DFT results

When S incorporated on the As sublattice (next to 1 Ga and 3 In) in CuPt-ordered In0.5Ga0.5As [R3m, no. 160] (1 in 14) is calculated with DFT-PBEsol (remark: doubtful), the substitution energy is -0.59 eV.
When CdHgZn2S4 [Cm, no. 8] is calculated with DFT-PBEsol (remark: doubtful), the mean electronic relative permittivity is 7.128 and the long-wavelength refractive index (mean over directions) is 2.670.